Computed values

Within HSE06, V on Hf's site in Ca2HfZrO6 [P21/c] is found to have a (1+/0) CTL above the VBM of 2.14 eV, a (1+/0) CTL below the CBM of 3.72 eV, a (0/1-) CTL above the VBM of 3.05 eV, a (0/1-) CTL below the CBM of 2.81 eV, a (1-/2-) CTL above the VBM of 4.63 eV and a (1-/2-) CTL below the CBM of 1.23 eV.